| crystal | symmetry | theory | result |
|---|---|---|---|
| RbNp(PO4)2 | No. 147 | HSE | theoretical least direct gap 3.15 eV |
| Ag2BiAlSe4 | No. 31 | r2SCAN+rVV10 | mean electron mass 0.48 electron masses |